Task: estimate the rVV10 result for Sb6S2Se2Te5 (space group P-1) (remark: doubtful).
Answer: average DOS within approximately ±0.4 eV of the Fermi level 0.128 states/eV per atom

Task: estimate the optPBE-vdW result for the (11-20) Hf3N surface (space group P6322) (film 13.8 angstroms in thickness).
Answer: average DOS within approximately ±0.2 eV of the Fermi level 0.868 states/eV per atom

Task: estimate the MACE-MPA-0 (machine-learned potential) result for In4S2Se3 (space group C2/m).
Answer: Hill shear modulus 19.29 GPa, Young's modulus (Voigt–Reuss–Hill average) 49.55 GPa and ν (Hill average) 0.284

Q: What does HSE give for neutral Se on the Si site (next to 2 Se and 2 Si) in a sheet of SeSi2 (supercell of 24 atoms) (remark: doubtful)?
A: The IP is 5.23 eV.

Task: estimate the GGA-PBEsol result for an Al dopant on a Ge site in GeHf3 (space group P1) (1 in every 8 substituted).
Answer: average DOS within approximately ±0.4 eV of the Fermi level 0.896 states/eV per atom

Task: estimate the GGA-PBEsol result for As substituting for Ge (next to 2 Ge and 2 Si) in GeSi2 (space group Fmmm) (1 in 12).
Answer: theoretical highest occupied to lowest unoccupied eigenvalue gap 0.000 eV

Task: estimate the GGA-PBEsol result for a P dopant on a Sb site in a sheet of BiSbSeTe2 (1 in every 7 substituted).
Answer: theoretical width of the largest electronic gap close to EF 0.635 eV and theoretical highest occupied to lowest unoccupied eigenvalue gap 0.635 eV

Task: estimate the GGA-PBEsol result for BiIrP (space group P21/c).
Answer: lowest optical phonon frequency at Γ (imaginary shown as negative) 72.44 cm^-1

Q: What does GGA-PBEsol give for the (001) surface of Ag2ClF2 (space group Fddd) (7.1 Å film)?
A: The theoretical Eg is 0.00 eV.

Task: estimate the DD-RSH-CAM result for MgGa2O4 (space group R3m).
Answer: theoretical Eg 6.12 eV

Q: What does SevenNet-0+D3(BJ) (machine-learned potential) give for ordered Cd0.5Hg0.5Se0.25Te0.5S0.25 (space group Cm)?
A: The formation enthalpy is -0.31 eV atom⁻¹.

Task: estimate the r2SCAN+rVV10 result for S substituting for Cl (site 2 of 2) in NiCl2 (space group P63mc) (1 in 16).
Answer: ΔE_sub 2.07 eV